Sc₂BC₂ in I4/mmm, -0.75% biaxial strain parallel to (001)
functional: PBEsol
mean atomic volume: 11.4 Å³/atom

Pu4As3P in Pm-3m
functional: r2SCAN
mean atomic volume: 25.3 Å³/atom

PtRh3Al4 in Im-3m
functional: PBEsol
lowest optical-branch frequency at the BZ center (negative for an imaginary mode): 104.8 cm⁻¹

Al2NP in R3m, at 2 GPa
functional: TM
mean atomic volume: 14.6 Å³/atom

Mn₆AlGe in P6̄m2
functional: PBEsol
remark: not the ground state; without LO-TO splitting
ω_max(Γ): 393 cm⁻¹

Lu₃Al₇ in Cmmm
functional: PBEsol
remark: without LO-TO splitting
ω_max(Γ): 278 cm⁻¹

SnNb2O6 in C2/c, -1.2% uniaxial strain along [100]
functional: PBEsol
hole conductivity effective mass (directional harmonic mean): 0.841 m_e
elastic strain energy: 0.903 meV/atom
uniaxial stress σ (positive in tension): -1.583 GPa

Hf₃NbC₂Si₂ in P3m1, uniaxially strained by +1.5% along [11̄00]
functional: r2SCAN
mean atomic volume: 15.1 Å³/atom